Calculated properties

We ran PBEsol on ordered In0.25Al0.75As0.25Sb0.75 (space group Cm) and found that its aggregate compressional wave velocity V_P is 4.458 km/s, its polycrystalline shear wave velocity is 2.476 km/s and its θ_D^el is 268.3 K. When ordered Ta2Mo0.5W0.5 (space group Cmmm) is calculated with PBEsol, the aggregate compressional wave velocity V_P is 4.484 km/s, the polycrystalline shear wave velocity is 2.112 km/s and the θ_D^el is 276.2 K.